inverse trirutile Cr2MoO6 by r2SCAN+U => ρ 5.29 g/cm^3, formation energy with respect to competing phases 12 meV/atom
triclinic magnesium pyrosulfate (MgS2O7) (space group P-1) by a fit to the RPA's screening (on r2SCAN's bands) => inverse screening length 1.40 Å⁻¹
orthorhombic Hg3Te2Se (space group Imm2), (100) face by r2SCAN+rVV10 => surface energy per unit area 0.27 J/m2
tetragonal Al2VO4 (space group P4122) by r2SCAN+U => formation energy -3.02 eV atom⁻¹
KS9 (space group P21) by r2SCAN+rVV10 => ⟨γ⟩_Wulff 0.15 J/m2, area fraction of the dominant facet family in the Wulff shape 30 %, flatness of the Wulff polyhedron 1.09, particle elongation (Gibbs–Wulff construction) 1.11, formation energy of a 5 nm nanoparticle -0.182 eV atom⁻¹
tetragonal aluminum tantalate (AlTaO4) (space group I41md), (100) face by DFT-r2SCAN => E_vac − E_VBM 7.99 eV
Nb4MoGe5Sb5 (space group P4/nmm) by DFT-r2SCAN => volume per atom 18.9 Å³ per atom
NbSCl (space group Pmmn) by vdW-DF3-opt2 => layer exfoliation energy 22.2 meV Å⁻²